Computed values

DFT (r2SCAN) gives the (10-10) surface of Nb2CP (P63/mmc) an E_ad (intact H₂O, r2SCAN) of -0.88 eV.
DFT (r2SCAN) gives HfTiPbN(0001) surface (P-6m2, hexagonal) an E_ad (intact H₂O, r2SCAN) of -0.88 eV.